HSE06 gives Pb substituting for In in Cd2In3AlO8 [R-3m] (1 in 6) (remark: doubtful: it includes the strain energy of another functional's geometry) a substitutional energy of 3.04 eV.
r2SCAN predicts that a neutral nickel vacancy defect (v_Ni) in Pd2NiZn [P4/mmm] (32-atom cell, chemical potentials of the pure elements) (remark: doubtful) has an E_form of 0.05 eV.
HSE06+D3(BJ) gives HfZrCl4 [Pm] (remark: doubtful: it includes the strain energy of another functional's geometry) a mixing energy relative to ZrCl2 and HfCl2 in the Fmm2 structure of -1.128 meV atom⁻¹.
BEEF-vdW gives the (100) facet of PtIn5 [P2_1/m] (12.5 Å thick) (remark: doubtful: it includes the strain energy of another functional's geometry) an E_surf of 0.43 J/m².
PBEsol predicts that the (11-20) surface of CoNiCu2 [P3m1] (7.4 Å film) has a density of states N(E) averaged over approximately E_F ± 0.2 eV of 0.973 states/eV per atom, a spin polarization ratio near the Fermi energy of -57.49 % and a maximum spin magnetic moment on a single atom of 1.867 μ_B.
r²SCAN+SOC gives a neutral tungsten vacancy defect (v_W) (site 1 of 3) in W7Mo5 [Cmmm] (cell size N_atoms = 24) a density of states N(E) averaged over approximately E_F ± 0.4 eV of 0.522 states/eV per atom.
r2SCAN predicts that GaAlSb2 [R3m] has a lattice parameter a of 4.355 Å and a c of 42.61 Å.
PBEsol gives the (10-10) facet of LaRuIn [P-62m] (6.4 Å thick) an E_surf of 1.08 J/m².
PET-OMat-S (machine-learned potential) predicts that Nb2WMoC4 [P3m1] has a c44 of 131.5 GPa, a Poisson's ratio (Hill) of 0.273, a longitudinal wave velocity of the polycrystalline aggregate of 7.446 km s⁻¹, a polycrystalline shear wave velocity of 4.163 km s⁻¹ and a Debye temperature from elastic wave velocities of 618.6 K.
HSE06+D3 gives gamma-H4NI (remark: doubtful: two programs disagree under rev-vdW-DF2) a c of 4.419 Å. Experiment gives it a = 6.19, c = 4.38 Å (γ (B25)).
r2SCAN predicts that ZrCu5 [P6/mmm] has a density of states N(E) averaged over approximately E_F ± 0.4 eV of 0.669 states/eV per atom.
HSE06 gives the (001) facet of Pb2CdS3 [Immm] (6.1 Å thick) an E_vac − E_VBM of 4.60 eV.
r2SCAN gives Cd6Hg2PS7 [Amm2] (near configuration) (remark: doubtful) a pair binding energy (negative = bound) of -0.246 eV.
r2SCAN predicts that Mn4CoTe6 [R-3] (remark: doubtful) has a bulk modulus of 53 GPa.
TASK predicts that a gold atom occupying a gallium lattice site (Au_Ga) in MnGaGe [P4/nmm] (substituted fraction x = 1/8) has a density of states N(E) averaged over approximately E_F ± 0.4 eV of 0.383 states/eV per atom, a spin polarization ratio near the Fermi energy of -24.40 %, a M_tot per cell of 25.11 μ_B and a maximum spin magnetic moment on a single atom of 3.394 μ_B.
HSE06 gives Co2NiAl4 [R3m] a total magnetic moment per atom of 0.42 μB per atom.